We ran optPBE-vdW on AgPdRhTa (Pmmm, no. 47) and found that its density of states within about 0.2 eV of the Fermi level is 1.145 states/eV per atom and its mean Fermi velocity is 2.602 10⁵ m/s.
When CuSiP2 (I-42d, no. 122) (lattice parameters set to CuGeP2 values) is calculated with DFT-PBEsol, the density of states within about 0.2 eV of the Fermi level is 0.549 states/eV per atom.
We ran DFT-HSE06 on Heusler Co2MnSb (Fm-3m, no. 225) and found that its density of states within about 0.2 eV of the Fermi level is 0.214 states/eV per atom, its spin polarisation near the Fermi level is 36.99 % and its largest spin moment on one atom is 3.879 μB.
When AuPt3 (I4/mmm) is calculated with BEEF-vdW, the density of states within about 0.2 eV of the Fermi level is 1.486 states/eV per atom and the mean Fermi velocity is 2.832 10⁵ m/s.
When CsCu4P3 (R-3m) is calculated with r²SCAN+D3(BJ)-ATM, the density of states within about 0.2 eV of the Fermi level is 0.445 states/eV per atom.
When tetragonal rutile vanadium dioxide (+1.5% biaxial strain parallel to (110)) is calculated with DFT-PBEsol, the density of states within about 0.2 eV of the Fermi level is 0.519 states/eV per atom, the spin polarisation near the Fermi level is 92.13 %, the largest spin moment on one atom is 0.900 μB, the energy relative to the unstrained cell is 8.016 meV/atom and the mean in-plane stress, positive in tension is 8.579 GPa.
We ran DFT-r2SCAN on BaCuAgSnGe (C2) (on the lattice of BaAuAgSnGe) and found that its density of states within about 0.2 eV of the Fermi level is 0.379 states/eV per atom.
When Co4AgNb (F-43m, no. 216) (lattice parameters set to NbAgCu4 values) is calculated with DFT-r2SCAN, the density of states within about 0.2 eV of the Fermi level is 1.011 states/eV per atom, the spin polarisation near the Fermi level is -59.05 % and the largest spin moment on one atom is 1.828 μB.
We ran DFT-r2SCAN on ordered W0.75Mo0.25 (Cmmm, no. 65) (lattice parameters set to W3Cr values) and found that its density of states within about 0.2 eV of the Fermi level is 0.435 states/eV per atom and its mean Fermi velocity is 8.264 10⁵ m/s.
When NbTaSc2Ge2 (P-4m2, no. 115) is calculated with DFT-r2SCAN, the density of states within about 0.2 eV of the Fermi level is 0.921 states/eV per atom, the Drude plasma energy (mean over directions) is 3.290 eV, the Drude plasma energy (in the basal plane) is 3.336 eV, the Drude plasma energy (along c) is 3.198 eV, the resistivity times mean free path, ρλ (mean over directions) is 12.41 10⁻¹⁶ Ω m² and the resistivity times mean free path, ρλ (in the basal plane) is 12.82 10⁻¹⁶ Ω m².
We ran PBEsol+SOC on CdNiRhSc (F-43m, no. 216) and found that its density of states within about 0.2 eV of the Fermi level is 0.593 states/eV per atom.
When TaGe2 (I4/mmm) (on the lattice of MoGe2) is calculated with BEEF-vdW, the density of states within about 0.2 eV of the Fermi level is 0.267 states/eV per atom and the mean Fermi velocity is 8.022 10⁵ m/s.
We ran MS-B86bl on ZrHfCS (P-6m2, no. 187) and found that its density of states within about 0.2 eV of the Fermi level is 0.188 states/eV per atom.
When MoSi (Pm-3m, no. 221) is calculated with TM, the density of states within about 0.2 eV of the Fermi level is 1.121 states/eV per atom and the mean Fermi velocity is 4.630 10⁵ m/s.
We ran DFT-HSE06 on In2NiPd (Fm-3m, no. 225) and found that its density of states within about 0.2 eV of the Fermi level is 0.291 states/eV per atom, its mean Fermi velocity is 11.86 10⁵ m/s, its shear modulus (Hill average) is 38.75 GPa, its Young's modulus (Hill average) is 105.8 GPa, its elastic constant C11 is 158.5 GPa and its elastic constant C12 is 116.6 GPa.
When VPd (Pmma) is calculated with rMS-RPBEl, the density of states within about 0.2 eV of the Fermi level is 1.218 states/eV per atom and the mean Fermi velocity is 2.829 10⁵ m/s.
We ran DFT-PBEsol on Pt3RhCa2 (R-3m, no. 166) and found that its density of states within about 0.2 eV of the Fermi level is 0.409 states/eV per atom.
We ran SG4 on LaMg (Cmcm) and found that its density of states within about 0.2 eV of the Fermi level is 1.014 states/eV per atom and its mean Fermi velocity is 3.213 10⁵ m/s.
When SnAg2SrGe (Imm2, no. 44) is calculated with HISS, the density of states within about 0.2 eV of the Fermi level is 0.222 states/eV per atom.
We ran r²SCAN+SOC on Au4AgSr2Sb3 (P-4m2, no. 115) (lattice parameters set to Ba2AgAu4Sb3 values) and found that its density of states within about 0.2 eV of the Fermi level is 0.264 states/eV per atom.
When MoTiGe4 (Cmmm, no. 65) is calculated with DFT-r2SCAN, the density of states within about 0.2 eV of the Fermi level is 0.392 states/eV per atom, the Drude plasma energy (mean over directions) is 4.702 eV and the resistivity times mean free path, ρλ (mean over directions) is 14.26 10⁻¹⁶ Ω m².
When NbMo2 (P4/nmm) is calculated with DFT (LDA), the density of states within about 0.2 eV of the Fermi level is 0.568 states/eV per atom.
When NiSi (Pmmn) is calculated with TPSS, the density of states within about 0.2 eV of the Fermi level is 0.276 states/eV per atom and the mean Fermi velocity is 5.903 10⁵ m/s.
We ran DFT-PBEsol on InTe (Fm-3m) (+2.4% biaxial strain in the (111) plane) and found that its density of states within about 0.2 eV of the Fermi level is 0.478 states/eV per atom, its mean Fermi velocity is 9.614 10⁵ m/s and its mean in-plane stress, positive in tension is 1.382 GPa.